Task: estimate the r2SCAN meta-GGA result for PbCu2GeS4 (I-42m).
Answer: ⟨V_Bader⟩(Pb) 25.4 Å³, ⟨V_Bader⟩(Cu) 14.8 Å³, ⟨V_Bader⟩(Ge) 13.1 Å³ and ⟨V_Bader⟩(S) 24.9 Å³

Task: estimate the r2SCAN meta-GGA result for Ba1 K1 O4 Sb1 (I4mm).
Answer: theoretical E_gap 2.81 eV

Task: estimate the r2SCAN meta-GGA result for K3ReClF6 (P4/mbm).
Answer: theoretical E_g (direct) 4.12 eV and theoretical energy gap including spin-orbit interaction 2.26 eV

Task: estimate the r²SCAN+rVV10 result for C₂₀H₂₀N₄ (P1̄).
Answer: mean net atomic charge of C from Bader analysis 0.20 e, mean net atomic charge of H from Bader analysis 0.04 e and mean net atomic charge of N from Bader analysis -1.20 e

Task: estimate the r2SCAN meta-GGA result for In1 Ir1 Mg1 (P4₂/mmc).
Answer: iridium 5d density of states at the Fermi energy per eV per iridium atom 0.38, indium 5s density of states at the Fermi energy per eV per indium atom 0.060 and indium 5p density of states at the Fermi energy per eV per indium atom 0.34

Task: estimate the r2SCAN meta-GGA result for In3 Ru1 Sc1 (Pm3̄m).
Answer: elastic constant C11 132 GPa, elastic constant C12 93.3 GPa and elastic constant C44 76.3 GPa

Q: What does r²SCAN+U give for RbCaCrO4 (P21/m)?
A: The electron effective mass along [010] is 3.2 m_0 and the effective electron mass in the a direction is 3.6 m_0.

Task: estimate the r2SCAN meta-GGA result for Cu1 Sc3 Te2 Zr3 (P6̄2m).
Answer: ⟨V_Bader⟩(Sc) 13.6 Å³, ⟨V_Bader⟩(Zr) 21.3 Å³, ⟨V_Bader⟩(Cu) 24.0 Å³ and ⟨V_Bader⟩(Te) 34.6 Å³

Task: estimate the r²SCAN+rVV10 result for germanium monosulfide (GeS) (I4/m).
Answer: elastic constant C16 -4.2 GPa

Task: estimate the r²SCAN+rVV10 result for Br2 I1 La1 N1 Pu1 (C2/m).
Answer: energy above the convex hull 11 meV/atom, cohesion energy 4.79 eV per atom, theoretical density 6.53 g/cm^3 and E_form (SOC) -1.921 eV per atom

Q: What does r²SCAN+rVV10 give for Ag1 Br6 Cs1 In1 (C2)?
A: The energy above the convex hull is 82 meV/atom, the cohesion energy is 2.70 eV per atom and the theoretical density is 4.10 g/cm^3.

Q: What does r2SCAN meta-GGA give for Ge5 Ir3 Y2 (Ibam)?
A: The ⟨V_Bader⟩(Y) is 15.3 Å³, the ⟨V_Bader⟩(Ir) is 22.5 Å³ and the ⟨V_Bader⟩(Ge) is 16.3 Å³.

Task: estimate the r2SCAN meta-GGA result for Ho1 Ni1 P1 (P6₃/mmc).
Answer: width of the energy range where the principal components of Re ε differ in sign 0.00 eV and average interband dielectric loss factor ε″ over the 800–2500 nm band 16

Task: estimate the r2SCAN meta-GGA result for Au4 Ga3 Ge1 La2 (P4̄m2).
Answer: N(E_F) with SOC 0.44 per eV per atom

Task: estimate the r²SCAN+rVV10 result for C14H14CdO8 (P-1).
Answer: G 9.4 GPa, elastic modulus 24.9 GPa, Poisson's ratio (μ) 0.33, theoretical density 2.07 g/cm^3, bulk modulus B 19.3 GPa and universal anisotropy index A^U 7.7

Q: What does r2SCAN meta-GGA give for Y3RuGa3Sn2 (P-62m)?
A: The shortest Ru–Ga bond length is 2.68 angstrom, the shortest Y–Ru bond length is 2.82 angstrom and the shortest Ga–Sn bond length is 2.93 angstrom.

Q: What does r2SCAN meta-GGA give for Au1 Ca4 Pt2 (R3̄m)?
A: The E_form is -0.85 eV per atom.

Task: estimate the r2SCAN meta-GGA result for Cu1 Ni6 Ti1 (P4/mmm).
Answer: logarithmic volume derivative of the magnetic moment 1.73 and bulk modulus B 207 GPa

Task: estimate the r2SCAN meta-GGA result for RhCu5 (R32).
Answer: elastic constant C11 264 GPa, elastic constant C12 158 GPa, elastic constant C13 114 GPa, elastic constant C33 300 GPa, elastic constant C44 43.5 GPa and elastic constant C14 -3.3 GPa

Q: What does r2SCAN meta-GGA give for Ni2 S4 Sr1 (P2₁/m)?
A: The G is 27.8 GPa, the elastic modulus is 72.3 GPa, the Poisson's ratio (μ) is 0.30, the theoretical density is 4.12 g/cm^3, the bulk modulus B is 58.3 GPa and the universal anisotropy index A^U is 0.85.

Task: estimate the r²SCAN+rVV10 result for C₁₀H₁₀Cl₂N₂OS (P1̄).
Answer: shortest C–Cl bond length 1.73 angstrom

Q: What does HSE06 hybrid DFT give for Mn1 O24 P6 Sb2 V3 (P1)?
A: The magnitude of the largest Mn magnetic moment within atomic spheres is 4.12 μB and the magnitude of the largest V magnetic moment within atomic spheres is 1.55 μB.

Q: What does r2SCAN meta-GGA give for Ca1 Ge2 Rh1 Zn1 (I4̄m2)?
A: The ⟨V_Bader⟩(Ca) is 13.7 Å³, the ⟨V_Bader⟩(Rh) is 21.1 Å³, the ⟨V_Bader⟩(Zn) is 14.3 Å³ and the ⟨V_Bader⟩(Ge) is 20.8 Å³.

Task: estimate the r2SCAN meta-GGA result for Au2 Ga5 Ti4 (P2/m).
Answer: shortest Au–Ga bond length 2.58 angstrom, Ga–Ga nearest-neighbor distance 2.67 angstrom and shortest Ti–Ga bond length 2.75 angstrom

Q: What does r2SCAN meta-GGA give for VWPd6 (P-6m2)?
A: The vanadium site moment is 1.80 μB and the tungsten site moment is -0.25 μB.

Task: estimate the r²SCAN+U+rVV10 result for H2 O6 P2 Ti1 (P3̄).
Answer: oxygen 2p occupation number per atom 5.0 and occupied O 2p band center relative to the valence band maximum -2.54 eV

Task: estimate the r2SCAN meta-GGA result for As1 Mg1 O6 Rh1 (P3̄1c).
Answer: volume 10.4 Å³/atom

Q: What does r²SCAN+rVV10 give for Br2 Ce1 La1 O2 (P4mm)?
A: The V_zz at the La nucleus is 9.10 ×10²¹ V/m², the (V_xx − V_yy)/V_zz at the La site is 0.01, the unsigned quadrupole coupling constant (QCC) of La is 45.3 MHz, the highest ν_NQR(La) is 9.71 MHz, the V_zz at the O nucleus is -0.40 ×10²¹ V/m² and the (V_xx − V_yy)/V_zz at the O site is 0.60.

Task: estimate the r2SCAN meta-GGA result for Cr1 Cu1 In2 Rh4 (P4/mmm).
Answer: chromium 3d occupation number per atom 4.8, centre of gravity of the occupied Cr 3d states with respect to the Fermi energy -2.08 eV, rhodium 4d occupation number per atom 8.4, centre of gravity of the occupied Rh 4d states with respect to the Fermi energy -2.33 eV, copper 3d occupation number per atom 9.7 and centre of gravity of the occupied Cu 3d states with respect to the Fermi energy -2.16 eV

Task: estimate the r2SCAN meta-GGA result for La2PdPt4Zn3 (P-4m2).
Answer: real part ε_1 of the complex permittivity for 633 nm light -3.3 and dielectric loss factor ε″ at 633 nm wavelength 18

Task: estimate the r2SCAN meta-GGA result for Na2PdIn8 (P4/mmm).
Answer: mean net atomic charge of Na from Bader analysis 0.80 e, mean net atomic charge of Pd from Bader analysis -0.89 e and mean net atomic charge of In from Bader analysis -0.09 e

Task: estimate the r2SCAN meta-GGA result for La1 Pd4 Si2 (P4₂/mnm).
Answer: lanthanum 5d density of states at the Fermi energy per eV per lanthanum atom 0.69, lanthanum 4f density of states at the Fermi energy per eV per lanthanum atom 0.070, palladium 4d density of states at the Fermi energy per eV per palladium atom 0.34 and silicon 3p density of states at the Fermi energy per eV per silicon atom 0.52